Calculated properties

1. the aqueous cleavage of the Si-N bond of Si(NHSiH3)(NH2)2-NH2 (a cluster model of silicon nitride) by H2F3⁻, 3 further explicit waters, etchant at 1 mol/L, associative path: LC-ωPBE-D3(BJ)/SMD//B3LYP-D4 (remark: this method missed its lab check; ωB97M-V's Si-N barriers are far below those from measured etch rates) Gibbs energy barrier at 25 °C (largest rise from the reactants or any minimum reached first) 28.8 kJ/mol, log10 of the Eyring rate per bond in s⁻¹ (25 °C, 1 mol/L of etchant) 7.7
2. OH⁻ attack, with N(CH3)4⁺, on the Si-Si bond of SiF-Si in water, at a corner site of a ten-atom Si cluster capped with H that models a Si(111) surface, explicit solvation by 3 extra waters, 1 molar etchant in preassociated form, associative channel: ωB97M-V/SMD//B3LYP-D4 (remark: this method missed its lab check) Gibbs energy barrier at 25 °C (largest rise from the reactants or any minimum reached first) 42.2 kJ/mol, log10 of the Eyring rate per bond in s⁻¹ (25 °C, 1 mol/L of preassociated etchant) 5.4
3. breaking of the V-O bond in a cluster model of V2O5, VO(OH)2-OVO(OH)2, on reaction with HCl in the aqueous phase, pathway with the new ligand coordinating to the metal first, 3 additional explicit waters, preformed etchant complex at 1 mol/L: ωB97M-V/SMD//B3LYP-D4 (remark: this method missed its lab check; the metal has fewer neighbors than in many solids, so may react far more easily than its film; the metal may hold too few waters; ωB97M-V's barriers on metals are below measured ones; forms with a further bridge, which can be much lower, were left out) Gibbs energy barrier at 25 °C (largest rise from the reactants or any minimum reached first) 47.7 kJ/mol, log10 of the Eyring rate per bond in s⁻¹ (25 °C, 1 mol/L of preassociated etchant) 4.4
4. breaking of the Si–C bond in Si(OH)3-CH2SiH3 (model cluster for SiC or SiCO) by aqueous HF, 3 added explicit waters, c(etchant) = 1 mol/L, associative path instead of the lowest path located: ωB97M-V/SMD//B3LYP-D4 (remark: this method missed its lab check) Gibbs energy barrier at 25 °C (largest rise from the reactants or any minimum reached first) 160.1 kJ/mol
5. aqueous-phase reaction of HF2⁻ with SiH2(SiH3)-SiH3 (Si cluster model) that breaks the Si-Si bond, 2 added explicit waters, c(etchant) = 1 mol/L, associative path instead of the lowest path located: PBE0-D3(BJ)/SMD//B3LYP-D4 (remark: this method missed its lab check) Gibbs energy barrier at 25 °C (largest rise from the reactants or any minimum reached first) 112.1 kJ/mol
6. Si-C bond cleavage of the SiF3-C2H5 cluster by the OH⁻ anion in aqueous solution (pristine or plasma-exposed low-k film model), 3 additional explicit water molecules, 1 M etchant, associative mechanism: r2SCAN-D4/SMD//B3LYP-D4 (remark: this method missed its lab check) Gibbs energy barrier at 25 °C (largest rise from the reactants or any minimum reached first) 124.3 kJ/mol, log10 of the Eyring rate per bond in s⁻¹ (25 °C, 1 mol/L of etchant) -9.0
7. the aqueous cleavage of the Si-O bond of SiF3-OHf(OH)3 (a cluster model of a silicate of Hf) by water, 3 further explicit waters, in pure water, associative path: PBE0-D3(BJ)/SMD//B3LYP-D4 (remark: this method missed its lab check; the metal has fewer neighbors than in many solids, so may react far more easily than its film; the metal may hold too few waters; forms with a further bridge, which can be much lower, were left out) Gibbs energy barrier at 25 °C (largest rise from the reactants or any minimum reached first) 48.2 kJ/mol, log10 of the Eyring rate per bond in s⁻¹ (25 °C, in pure water) 4.3
8. breaking of the Hf-O bond in a cluster model of HfO2, Hf(OH)3-OHf(OH)3, on reaction with H2SO4 in the aqueous phase, +3 explicit H2O, 1 M etchant in already associated form, alternative to the lowest route found, entering ligand binds the metal first: ωB97M-V/SMD//B3LYP-D4 (remark: this method missed its lab check; the metal has fewer neighbors than in many solids, so may react far more easily than its film; the metal may hold too few waters; ωB97M-V's barriers on metals are below measured ones; forms with a further bridge, which can be much lower, were left out) Gibbs energy barrier at 25 °C (largest rise from the reactants or any minimum reached first) 61.8 kJ/mol
9. silicon–hydrogen bond cleavage by the NH2O⁻ ion in water for silicon modeled as a Si(SiH3)2(OH)-H cluster, 3 additional explicit water molecules, 1 M etchant, associative mechanism: DLPNO-CCSD(T)/CBS//B3LYP-D4 plus ωB97M-V/SMD solvation (remark: this method missed its lab check) Gibbs energy barrier at 25 °C (largest rise from the reactants or any minimum reached first) 65.9 kJ/mol, log10 of the Eyring rate per bond in s⁻¹ (25 °C, 1 mol/L of etchant) 1.2
10. Ge–Si oxidation by HO2⁻(aq) in SiGe modeled as the Ge(OH)2F-SiH3 cluster, stepwise oxidative pathway, 1 M etchant, 3 added explicit waters: PBE0-D3(BJ)/SMD//B3LYP-D4 (remark: this method missed its lab check; another path, with a much lower barrier, may be taken instead; ωB97M-V's barriers for Ge and SiGe are far above those from measured etch rates) Gibbs energy barrier at 25 °C (largest rise from the reactants or any minimum reached first) 35.1 kJ/mol, log10 of the Eyring rate per bond in s⁻¹ (25 °C, 1 mol/L of etchant) 6.6
11. aqueous-phase reaction Sc(OH)F(H2O)-NHSc(OH)2(H2O) + H2O2 breaking the Sc-N bond but not the O-O bond of H2O2 (cluster model of ScN), 3 extra explicit H2O, [etchant] = 1 M, incoming ligand coordinates to the metal first: LC-ωPBE-D3(BJ)/SMD//B3LYP-D4 (remark: this method missed its lab check; the metal has fewer neighbors than in many solids, so may react far more easily than its film; the metal may hold too few waters; ωB97M-V's barriers on metals are below measured ones; forms with a further bridge, which can be much lower, were left out) Gibbs energy barrier at 25 °C (largest rise from the reactants or any minimum reached first, even off the path) 52.6 kJ/mol, log10 of the Eyring rate per bond in s⁻¹ (25 °C, 1 mol/L of etchant) 3.6
12. SiCN etching by aqueous HF2⁻ plus NH4⁺ (cluster Si(CH3)2(NH2)-NHSiH3, Si-N bond broken), explicit solvation by 3 extra waters, 1 molar etchant in preassociated form, associative channel: ωB97M-V/C-PCM//B3LYP-D4 (remark: this method missed its lab check; probably overstates the barrier, as another protonated group would leave first; ωB97M-V's Si-N barriers are far below those from measured etch rates) Gibbs energy barrier at 25 °C (largest rise from the reactants or any minimum reached first) 41.4 kJ/mol, log10 of the Eyring rate per bond in s⁻¹ (25 °C, 1 mol/L of preassociated etchant) 5.5
13. aqueous-phase oxidation by the ClO⁻ anion of the Si–H bond in SiGe modeled as a Si(GeH3)3–H cluster, extra explicit H2O: 3, etchant: 1 M, path: alternative to the lowest found, mechanism: one-step oxidation: PBE0-D3(BJ)/SMD//B3LYP-D4 (remark: this method missed its lab check; only the oxidant's O transfer was searched, and its Cl transfer may be much faster) Gibbs energy barrier at 25 °C (largest rise from the reactants or any minimum reached first) 81.4 kJ/mol
14. oxidation of the Si–H bond in the silicon cluster model Si(SiH3)3–H by aqueous H2O2, stepwise oxidative pathway, 1 M etchant, 2 added explicit waters: PBE0-D3(BJ)/SMD//B3LYP-D4 (remark: this method missed its lab check) Gibbs energy barrier at 25 °C (largest rise from the reactants or any minimum reached first) 130.5 kJ/mol, log10 of the Eyring rate per bond in s⁻¹ (25 °C, 1 mol/L of etchant) -10.1
15. aqueous oxidation of the Si-H bond of SiF3-H by peracetic acid with HF, microsolvated with 3 more H2O, 1 mol/L etchant, pre-formed etchant complex, alternative route, oxidation in several steps: r2SCAN-D4/SMD//B3LYP-D4 (remark: this method missed its lab check) Gibbs energy barrier at 25 °C (largest rise from the reactants or any minimum reached first) 26.5 kJ/mol
16. water attack on the Si-H bond of the SiH2(GeH3)-H cluster (model for SiGe), aided by NH3, in aqueous solution, 3 additional explicit water molecules, 1 M etchant, associative mechanism: LC-ωPBE-D3(BJ)/SMD//B3LYP-D4 (remark: this method missed its lab check) Gibbs energy barrier at 25 °C (largest rise from the reactants or any minimum reached first) 94.8 kJ/mol, log10 of the Eyring rate per bond in s⁻¹ (25 °C, 1 mol/L of etchant) -3.8